DFT results

DFT (LDA) run on Ge3N2P2 in P2_1/m finished: m_e* = 0.29 m₀
rev-vdW-DF2 run on alpha-MoO3 in Pnma, [010]–[100] shear strain: +1.8% finished: m_e* = 0.94 m₀
SCAN run on chromium oxide (CrO) in P4_2/mmc, (001) plane strained biaxially by -0.8% finished: m_e* = 0.84 m₀
DFT (PBE) run on PbTi2SiO8 in P3m1 finished: m_e* = 0.76 m₀
RPBE run on Na2TeO3 in Pma2, +1.5% uniaxial strain along [100] finished: m_e* = 0.99 m₀
DFT (PBE) run on WMoO6 in Pmm2 (remark: doubtful: the gap is so narrow that the bands may be inverted) finished: m_e* = 0.23 m₀
DFT (PBE) run on Zn2ScAl3O8 in Cm finished: m_e* = 0.36 m₀
optB88-vdW run on BaZrS3 in P3m1 finished: m_e* = 0.90 m₀
DFT (PBE) run on Cs2Ge2Cl3Br3 in P-4m2 finished: m_e* = 0.17 m₀
DFT (PBE) run on ordered Ge0.75Si0.25O2 in Immm, -2.4% [100] uniaxial strain finished: m_e* = 0.29 m₀
r²SCAN+rVV10 run on alpha-Hg2MoO4 in C2/c, +0.8% [001] uniaxial strain finished: m_e* = 0.59 m₀
DFT (PBE) run on corundum-type In2O3 in R-3c, -1% biaxial strain in the (10-10) plane finished: m_e* = 0.14 m₀ [lab value: unstrained In2O3 (Ia-3): electron mass 0.3 m_e (crystalline)]